Simulation summary

* amorphous In-Zn oxide (In:Zn = 5:1), O atom (bonded to 4 In; 3.62 Å from the defect) at interstitial H (charge -1; as H on metal; nearest metals Zn at 1.8 Å, In at 2.0 Å, In at 3.3 Å, In at 3.3 Å and In at 3.4 Å): r²SCAN (remark: not checked against measurements; a learned potential made the glass; usually not the lowest form at this charge; without the cell's charged background, about 0.2 eV higher per unit of positive charge; with the core hole its sign may differ) initial-state contribution to the O 1s binding energy shift from the average over O atoms in the defect-free film 0.19 eV, ΔEB(O 1s, initial state) with respect to the same site in the defect-free cell -0.01 eV
* non-crystalline TiSi2O6, one NO molecule, at one cell's bottleneck, in a ring of 7 Si and 7 O atoms, centred 1.76 Å from the nearest atom of the undisturbed glass, closest contact N to O 2.48 Å: r²SCAN+rVV10 (remark: not checked against measurements; a learned potential made the glass; the search can miss sites where the gas takes an electron or reacts) bottleneck energy of the easiest permeation path through the glass, relative to the permeant in vacuum 0.59 eV, activation energy for diffusion, from the most stable site to the top of the easiest path through the glass 1.15 eV, change in the permeation barrier due to zero-point motion 0.05 eV
* (110) surface of tungsten with a 2×1 superstructure of oxygen in threefold hollows at half-monolayer coverage, surface W atom (bonded to O and 10 W, and to N of the adsorbate; 1.0 Å below the adsorbate-free surface's top heavy atom; one of 2 alike) beside the adsorbed product of the step Hf(NMe2)4 → Hf(NMe2)3* + NMe2*, 0.88 nm⁻² coverage: r²SCAN ΔSCF on r²SCAN+rVV10 geometries (remark: its lab check passed, but had no case like this; the product may have lower forms) W 4f7/2 core-level binding energy relative to EF (calibrated against one experimental peak) 31.53 eV, W 4f7/2 BE shift from the substrate signal 0.14 eV, W 4f7/2 core-level shift excluding final-state screening, relative to the same line of the substrate 0.33 eV, ΔBE_final(W 4f7/2) vs. substrate peak -0.19 eV
* adsorbate-free GaSb(110), etch step *Ga + *SbH2 + HBr(g) → *Ga-Br + SbH3(g) (HBr turning SbH2 into SbH3; once the site has reacted with 2 HBr), computational cell spanning 1.58 nm² in the surface plane: HSE06-D3(BJ)//r²SCAN+rVV10 (remark: not checked against measurements; a better way to the gas may need less; a higher saddle may lie on the way; the barrier may be largely the molecule's release from another site; the saddle covers only a later part of the step) ΔE_overall (maximum of later-state minus earlier-state energy, incl. desorption) 1.50 eV
* baddeleyite-type hafnium(IV) oxide, O interstitial complexed with Nb on the Hf site, most stable geometry for each charge state: DD-r²SCAN (remark: not checked against measurements) algebraically smallest eigenvalue of Pij, the elastic dipole tensor, in the -1 charge state with EF at the valence-band edge (positive if the crystal expands) -7.0 eV, intermediate principal value of the elastic dipole tensor (positive = expansive) for charge state -1, Fermi level at the VBM -3.7 eV, largest principal value of the elastic dipole tensor in charge state -1 with the Fermi level at the VBM (positive for lattice expansion) 5.4 eV
* cubic dysprosium sesquioxide, F interstitial defect: HSE (remark: a lower state may be missing; the host's gap may be too narrow; this method missed its lab check; 4f levels left out) transition level (-/+) above Ev 0.58 eV, transition level (-/+) below Ec 4.88 eV
* OH-terminated α-cristobalite SiO2(101) bearing 4.9 single Si–OH groups per square nanometer, C atom (in C7H9MgO3; bonded to H and 2 C; C-C 1.37 to 1.44 Å) of the adsorbed product of the step O-Mg(EtCp)* + O3 → O-Mg(EtCpO3)* (earlier: Mg(EtCp)2 binds at O-H and loses EtCp as EtCpH), 0.61 nm⁻² coverage: r²SCAN ΔSCF on r²SCAN+rVV10 geometries (remark: its lab check passed, but had no case like this; the product may have lower forms) binding energy Eb of the carbon 1s level with respect to the vacuum level of the surface without adsorbates (calibrated to one measured line) 290.04 eV
* bare Cu(111) surface, band of the rock of CH3 bonded to Si (mixed with the antisymmetric Si-C stretch of CH3 bonded to Si; the 2nd highest in wavenumber of 3 such; 2 modes per cell) at the reacting site after the step SiMe3(NMe2) → SiMe3* + NMe2*, cell covering 0.9 square nanometres: r²SCAN+rVV10 (remark: such values missed their lab check in r2SCAN+rVV10; the product may have lower forms) lowest harmonic frequency in the band 721 cm-1, max. harmonic freq. in the band 729 cm-1
* Al-doped ferroelectric orthorhombic ZrO2 (Pca2_1) with 12.5% of the cations substituted, the dopants clustered on neighboring sites and charge-compensating vacancies on 3.12% of the O sites, Zr28Al4O62 supercell, cell shape and volume relaxed to zero stress: r²SCAN (remark: not checked against measurements; uncertain, as one strain is very soft) bulk modulus (Voigt–Reuss–Hill average) 161 GPa, VRH shear modulus 72 GPa
* amorphous Ta2O5 with 4.7 OH groups/nm², surface O atom (bonded to Ta, and to Ta of the adsorbate; 0.8 Å below the adsorbate-free surface's top heavy atom) beside the adsorbed product of the step O-H* + O-Ta(NtBu)(NEt2)2* → (O)2Ta(NtBu)(NEt2)* + HNEt2 (earlier: Ta(NtBu)(NEt2)3 binds at O-H and loses NEt2 as HNEt2), 0.79 nm⁻² coverage: PBEsol ΔSCF on r²SCAN+rVV10 geometries (remark: its lab check passed, but had no case like this; one small patch, and a learned potential made the glass; the surface is metastable, as it has a lower form; the product may have lower forms) binding energy Eb of the oxygen 1s level with respect to the vacuum level of the surface without adsorbates (calibrated to one measured line) 535.45 eV, O 1s BE shift from the substrate signal 0.11 eV
* ordered Mg0.25Zn0.75Se (P-43m, #215), Ta on the Mg site, ordered compound, μi set to the pure elements: r²SCAN with HSE06 band edges (remark: not checked against measurements) energy of defect formation with the Fermi level at the gap centre 3.24 eV, energetically most favorable charge state, Fermi level halfway between VBM and CBM 1 e
* SiI adsorbed on Si-terminated NbSi2(10-12) precovered with 15.6 Si per nm², 1.53 nm² cell: rev-vdW-DF2 (remark: the surface itself rearranges; an adsorbed state may be short-lived; the layer has a lower arrangement that the search missed; the layer is metastable) net Bader charge of the adsorbate -0.04 e, ΔΦ_ads 0.16 eV, wavenumber of the stiffest harmonic adsorbate mode 346 cm-1
* anatase TiO2 (I41/amd) with Ta on 3.12% of the Ti sites (9.1×10²⁰ cm⁻³), periodic array of neutral dopants, at the undoped r2SCAN lattice, no spin-orbit coupling: r²SCAN (remark: the same calculation in HSE06 missed its lab check) computed band-gap change ΔEg for jellium electron doping of the pure host to the same carrier concentration 0.042 eV, optical effective mass of the undoped host with the same number of electrons added in a jellium background 0.880 mₑ, unscreened free-carrier plasma energy of the undoped crystal with as many electrons and a uniform neutralising background 1.20 eV
* bond-breaking attack by aqueous H2O2, whose O–O bond stays intact, on the Ti–O bond of the Ti-silicate model cluster Ti(OSiH3)2(OH)–OSiH3, 3 additional explicit waters, etchant concentration 1 mol/L, via initial coordination of the entering group to the metal: r²SCAN-D4/SMD//B3LYP-D4 (remark: this method missed its lab check; the metal has fewer neighbors than in many solids, so may react far more easily than its film; the metal may hold too few waters; ωB97M-V's barriers on metals are below measured ones; forms with a further bridge, which can be much lower, were left out) Gibbs free energy barrier at 25 °C (largest rise from the reactants or any preceding minimum) 21.5 kJ mol⁻¹, log10(k_Eyring/s⁻¹) per bond at 25 °C with 1 mol/L etchant 9.0
* Ir(111), with a quarter layer of O in fcc hollows (2×2), band of the bend of CH bonded to two C and Ru (mixed with the bend of OH bonded to two Ir; the 7th highest in wavenumber of 7 such; one mode per cell) at the reacting site after the step RuCp2 → C10H9Ru* + H* (RuCp2 dissociates at a C-H bond of a ring), cell covering 1.0 square nanometres: GGA-PBEsol (remark: such values missed their lab check in r2SCAN+rVV10; the product may have lower forms) harmonic frequency 789 cm-1
* GaN(0001) covered with ¾ Cl per top-layer Ga, one impact of a neutral 25 eV Ar atom, incidence ⊥ surface, Cl 1.42 Å off the incident axis at height 1.8 Å, Ga 0.16 Å off it at depth 0.1 Å, slab T = 0 K, depth from the top host atom (+ below, − above): r²SCAN molecular dynamics (remark: one trajectory, not a mean) depth of the projectile at t = 1.2 fs -5.22 Å, depth of the projectile at t = 7.1 fs -4.57 Å, depth of the projectile at t = 13 fs -3.92 Å, depth of the projectile at t = 19.2 fs -3.28 Å, depth of the projectile at t = 26.1 fs -2.65 Å, depth of the projectile at t = 34 fs -2.05 Å
* amorphous In-Zn oxide (In:Zn = 2:1), Zn atom (bonded to 4 O; 3.56 Å from the defect) at an O vacancy (charge 0; the missing O was bonded to 2 In and 1 Zn; nearest metals In at 1.5 Å, In at 1.9 Å, Zn at 2.1 Å, Zn at 3.6 Å and In at 3.6 Å): HSE06 on r²SCAN geometries (remark: such values missed their lab check; a learned potential made the glass; includes a lasting rearrangement of the glass) C_Q(⁶⁷Zn) 29.6 MHz
* free-standing GeO2(101) thin film (rutile, P42/mnm, 6 cation layers), 2×1 slab, both faces treated alike, 1 × (2 N substituting 3 O) per face, per 46 Å² cell: one-shot HSE06 on r²SCAN+rVV10 orbitals and geometries (remark: not checked against measurements) surface energy (mean of both faces, relative to the crystal and free NH3 and H2O at 0 K) 2.14 J m⁻², ΔE vs. bulk rutile (P42/mnm) and free NH3, H2O, 0 K 516.0 meV per cation, total energy change from the clean film per replacement of 3 O by 2 N, with NH3 uptake and H2O release (exothermic if negative) 1.560 eV, Δ(E_vac − E_VBM) relative to the bare film (bulk VBM, mean of the two faces) 0.47 eV
* one Cl atom on free-standing graphene with a divacancy whose 4 rim atoms each carry one H: r²SCAN+rVV10 (remark: the atom probably desorbs more easily than it passes) zero-point correction to the translocation barrier relative to the initial adsorption site 0.02 eV
* (0001) face of wurtzite-structure ZnO after hydroxylation, carrying 5.6 OH bridges per nm², N atom (in C8H24N4Ta; bonded to 2 C and Ta, and to Zn of the surface) of the adsorbed product of the step O-H* + Ta(NMe2)5 → O-Ta(NMe2)4* + HNMe2, 0.92 nm⁻² coverage: r²SCAN ΔSCF on r²SCAN+rVV10 geometries (remark: not checked against measurements; the slab has an unscreened polarization field; the product may have lower forms) core-level N 1s binding-energy shift relative to N bonded to 2 C and Ta in gaseous Ta(NMe2)5, a mean over 5 such atoms -1.96 eV, ground-state (initial-state) contribution to the N 1s binding-energy shift relative to N bonded to 2 C and Ta in gaseous Ta(NMe2)5, averaged over 5 such atoms -0.97 eV, screening contribution to the N 1s binding-energy shift relative to N bonded to 2 C and Ta in pentakis(dimethylamido)tantalum vapour, averaged over 5 such atoms -0.99 eV
* threefold-coordinated Si with two Si and one O neighbours and a dangling bond, near the SiO2/Si(001) interface (model 3), 0.7 Å into the Si from interface 2, total charge 0, reaction: Si• + H2O → Si-OH + H: r²SCAN (remark: one path at one site in one model; the bonds that change differ from those named; the released atom ends up bonded, not free; only one step of a longer route, starting from an intermediate; not checked against measurements) reverse reaction barrier 0.92 eV
* β-Ga2O3 (C2/m), C on O's site next to Mg on Ga's site, charge +2, spin 1/2, on the O site with 3 Ga at a mean 1.91 Å and the Ga site with 6 O at a mean 2.00 Å, about C1 symmetry, nucleus: O with 1 C at 1.37 Å and 2 Ga at 1.94 to 2.19 Å, 1.37 Å from the atom with the most spin: PBEsol on HSE06 geometries a_iso(¹⁷O) -3.03 MHz, uniaxial hyperfine constant b of the oxygen-17 nucleus (A∥ = a + 2b) -14.1 MHz, ¹⁷O NQCC -6.28 MHz, integrated spin magnetization in the atom's Voronoi volume 0.084 electrons
* Mo(111) slab with a single Zr-for-Mo substitution at 2.5 Å depth: rev-vdW-DF2 (remark: this method missed its lab check on pure metals) formation energy of substitutional Zr on the Mo site (referenced to the elemental solids) 0.18 eV, energy of segregation from the corresponding site 5.2 Å deep to this site (negative if favorable) 0.12 eV
* silicon carbodiimide nitride (Si2CN4) (Aea2, #41), Sr on the C site: r²SCAN (remark: this charge state isn't settled) closest strontium–nitrogen distance, charge state -2 2.19 Å, displacement of Sr from the lattice site in charge state -2 1.85 Å